Simulation summary

Formula & Symmetry & Functional & Calculated band gap including spin-orbit coupling [eV] & Density [g/cm^3] & Energy relative to the most stable decomposition products [meV/atom] \\
\hline
Ba7SrAs16S32 & P1 & HSEsol & 2.72 & 3.71 & 52 \\